Q: What does r2SCAN-D4//ωB97X-D3(BJ) give for gaseous GaHCl2 (name: dichlorohydridogallium) (remark: not checked against measurements)?
A: The adiabatic ionisation energy is 10.71 eV, the electron affinity at the fixed neutral geometry is 0.29 eV, the adiabatic EA is 1.39 eV and the first VDE of the corresponding monoanion is 2.55 eV.

Q: What does PBE0-D3(BJ)//ωB97X-D3(BJ) give for gaseous YF3 (name: yttrium trifluoride)?
A: The adiabatic ionisation energy is 12.15 eV.

Task: estimate the B2GP-PLYP-D3(BJ)//ωB97X-D3(BJ) result for gaseous Zn(CH2tBu)Cl (name: chloro(neopentyl)zinc) (remark: not checked against measurements).
Answer: adiabatic ionisation energy 9.27 eV, adiabatic EA 0.21 eV and first VDE of the corresponding monoanion 1.20 eV

Task: estimate the B2GP-PLYP-D3(BJ)//ωB97X-D3(BJ) result for gaseous PCl2Br (name: bromodichlorophosphine) (remark: not checked against measurements).
Answer: adiabatic ionisation energy 9.53 eV, adiabatic EA 1.50 eV and first VDE of the corresponding monoanion 3.69 eV

Task: estimate the B2GP-PLYP-D3(BJ)//ωB97X-D3(BJ) result for gaseous BMe2(NSi2H6) (name: (disilylamino)dimethylborane) (remark: not checked against measurements).
Answer: adiabatic ionisation energy 8.91 eV

Q: What does PBE0-D3(BJ)//ωB97X-D3(BJ) give for gaseous PtOCl2 (name: dichlorooxoplatinum) (remark: not checked against measurements; a ground state's spin is unsure)?
A: The adiabatic ionisation energy is 9.82 eV, the electron affinity at the fixed neutral geometry is 3.45 eV and the adiabatic EA is 3.65 eV.

Task: estimate the B2GP-PLYP-D3(BJ)//ωB97X-D3(BJ) result for gaseous Ti(NH2)4 (name: tetraamidotitanium) (remark: not checked against measurements).
Answer: adiabatic ionisation energy 8.03 eV, adiabatic EA 0.08 eV and first VDE of the corresponding monoanion 0.60 eV

Task: estimate the r2SCAN-D4//ωB97X-D3(BJ) result for gaseous Mo(CO)3(CNMe) (name: tricarbonyl(methyl isocyanide)molybdenum) (remark: not checked against measurements).
Answer: adiabatic ionisation energy 7.42 eV, electron affinity at the fixed neutral geometry 1.00 eV, adiabatic EA 1.44 eV and first VDE of the corresponding monoanion 1.92 eV

Q: What does r2SCAN-D4//ωB97X-D3(BJ) give for gaseous Ir(CO)(PMe3) (name: carbonyl(trimethylphosphine)iridium) (remark: not checked against measurements; includes a large, rough spin-orbit shift)?
A: The adiabatic ionisation energy is 6.62 eV, the electron affinity at the fixed neutral geometry is 0.50 eV and the adiabatic EA is 1.04 eV.

Task: estimate the ωB97M-V//ωB97X-D3(BJ) result for gaseous CH3C(CH2)C(CH)CH3 (remark: not checked against measurements).
Answer: IP_ad (cation rearranges during geometry optimization) 6.06 eV

Q: What does PBE0-D3(BJ)//ωB97X-D3(BJ) give for gaseous Se(SH) (name: (sulfanyl)selenium) (remark: not checked against measurements; a ground state's spin is unsure)?
A: The adiabatic ionisation energy is 9.06 eV.

Q: What does ωB97M-V//ωB97X-D3(BJ) give for gaseous SnMe2(SiMe3) (name: dimethyl(trimethylsilyl)tin) (remark: not checked against measurements)?
A: The adiabatic ionisation energy is 5.95 eV.